r²SCAN+rVV10 with HSE06 band edges predicts that a cubic YZn(100) contact to tetragonal Sr₄As₂O(001) (remark: this method failed a lab check: a barrier's change between two metals on one substrate) has an n-type barrier height of 1.03 eV and a p-type barrier height of 0.72 eV.